Formula & Case & Method & Remark & Result \\
\hline
elementary step CH$_{3}$C(CH$_{2}$)OH* + * → CH$_{3}$C(CH)OH* + H* on Ru(10$\bar{1}$5) & - & optB88-vdW//rev-vdW-DF2 & the same calculation in rev-vdW-DF2 missed its lab check & E$_{TS}$ − E$_{IS}$, with the adsorbed reactant as initial state 0.59 eV; transition-state level on the energy profile, with the gas-phase reactant as zero -1.34 eV \\
elementary step AlHF$_{2}$* + * → AlHF* + F* on Mo(110) & - & rev-vdW-DF2 & this method missed its lab check; a bond is so stretched that an adsorbate may be little more than its pieces & E$_{TS}$ − E$_{IS}$, with the adsorbed reactant as initial state 0.58 eV \\
the reaction RhCp(CO)2* → RhCp(CO)* + CO* on Rh(111) precovered with 5.7 NH per nm² & 1.57 nm² cell & optB88-vdW//rev-vdW-DF2 & the same calculation in rev-vdW-DF2 missed its lab check on clean surfaces' barriers & E$_{TS}$ − E$_{IS}$, with the adsorbed reactant as initial state 0.30 eV; transition-state level on the energy profile, with the gas-phase reactant as zero -2.19 eV; E$_{TS}$(covered) − E$_{TS}$(clean), both relative to the gas phase 0.94 eV \\
the reaction PH2* → PH* + H* on Ru/Si-terminated CsCl-type RuSi(110) & - & r2SCAN+rVV10//rev-vdW-DF2 & the same calculation in rev-vdW-DF2 missed its lab check & E$_{TS}$ − E$_{IS}$, with the adsorbed reactant as initial state 0.71 eV \\
cleavage of chlorine from surface-bound SiCl$_{3}$, with SiCl$_{2}$ and Cl both staying adsorbed, on tetragonal MoSi$_{2}$(112) terminated by silicon & - & optB88-vdW//rev-vdW-DF2 & the same calculation in rev-vdW-DF2 missed its lab check & E$_{TS}$ − E$_{IS}$, with the adsorbed reactant as initial state 0.34 eV \\
CH$_{3}$CCHCCH$_{3}$* dissociation into CH$_{3}$CCH* and CH$_{3}$C* on the Al/Ni-terminated NiAl(110) surface & - & rev-vdW-DF2 & this method missed its lab check & E$_{TS}$ − E$_{IS}$, with the adsorbed reactant as initial state 0.79 eV \\
the reaction CH3NC* → CH3* + CN* on Mo/N-terminated β-Mo2N(001) & - & RPBE//rev-vdW-DF2 & - & E$_{TS}$ − E$_{IS}$, with the adsorbed reactant as initial state 1.48 eV \\
SiFCH$_{3}$* → CH$_{3}$* + SiF* step on the Ni-terminated (100) facet of δ-Ni$_{2}$Si, indexed with b < a < c & - & rev-vdW-DF2 & this method missed its lab check & E$_{TS}$ − E$_{IS}$, with the adsorbed reactant as initial state 0.57 eV \\
W(C$_{2}$H$_{5}$)F$_{2}$* dissociation into WF$_{2}$* and C$_{2}$H$_{5}$* on W(110) & - & rev-vdW-DF2 & this method missed its lab check & E$_{TS}$ − E$_{IS}$, with the adsorbed reactant as initial state 0.54 eV \\
fluorine loss from adsorbed SiCl$_{2}$F (SiCl$_{2}$F* → SiCl$_{2}$* + F*) on the Ni/Si-terminated NiSi(010) slab with bulk axes b < a < c & - & optB88-vdW//rev-vdW-DF2 & the same calculation in rev-vdW-DF2 missed its lab check & E$_{TS}$ − E$_{IS}$, with the adsorbed reactant as initial state 0.44 eV \\
COOH(a) → CO(a) + OH(a) at the Al-terminated RuAl(100) surface & - & rev-vdW-DF2 & this method missed its lab check & E$_{TS}$ − E$_{IS}$, with the adsorbed reactant as initial state 0.56 eV \\
the reaction CH3N(CH)NH2* → CH3NCH* + NH2* on Co(0001) & - & rev-vdW-DF2 & this method missed its lab check & E$_{TS}$ − E$_{IS}$, with the adsorbed reactant as initial state 0.43 eV \\
the reaction C2H6* → 2 CH3* on Si-terminated C54-TiSi2(111) & - & r2SCAN+rVV10//rev-vdW-DF2 & the same calculation in rev-vdW-DF2 missed its lab check & E$_{TS}$ − E$_{IS}$, with the adsorbed reactant as initial state 2.50 eV; transition-state level on the energy profile, with the gas-phase reactant as zero 2.28 eV \\
the reaction Ta((CH3)3CN)(N(CH3)2)3* → Ta((CH3)3CN)(CH3NCH2)(N(CH3)2)2* + H* on Al-terminated Al3Ta(110) precovered with 15.1 H per nm² & 1.86 nm² cell & r2SCAN+rVV10//rev-vdW-DF2 & the same calculation in rev-vdW-DF2 missed its lab check on clean surfaces' barriers & E$_{TS}$ − E$_{IS}$, with the adsorbed reactant as initial state 1.75 eV; transition-state level on the energy profile, with the gas-phase reactant as zero 0.54 eV \\
the reaction HCOO* → HCO* + O* on Ir(111) & - & r2SCAN+rVV10//rev-vdW-DF2 & the same calculation in rev-vdW-DF2 missed its lab check & E$_{TS}$ − E$_{IS}$, with the adsorbed reactant as initial state 1.46 eV \\
CCCC dissociation (CCCC* → 2 C2*) on the Si termination of PtSi(011) (b < a < c setting) & - & rev-vdW-DF2 & this method missed its lab check & E$_{TS}$ − E$_{IS}$, with the adsorbed reactant as initial state 3.10 eV \\
elementary step Al(CH$_{3}$CH(CH$_{2}$)CH$_{3}$)Cl* → Cl* + Al(CH$_{3}$CH(CH$_{2}$)CH$_{3}$)* on the Al/Rh termination of RhAl(110) & - & optB88-vdW//rev-vdW-DF2 & the same calculation in rev-vdW-DF2 missed its lab check & E$_{TS}$ − E$_{IS}$, with the adsorbed reactant as initial state 0.14 eV \\
reaction Ni(Cp)* → Ni* + (Cp)* on Si-terminated NiSi2(111) & - & rev-vdW-DF2 & this method missed its lab check & E$_{TS}$ − E$_{IS}$, with the adsorbed reactant as initial state 0.51 eV \\
loss of one Br atom from adsorbed SiBrCl$_{2}$ to the surface, forming SiCl$_{2}$* and Br*, on Si-terminated Mo$_{5}$Si$_{3}$(110) & - & rev-vdW-DF2 & this method missed its lab check & E$_{TS}$ − E$_{IS}$, with the adsorbed reactant as initial state 0.19 eV \\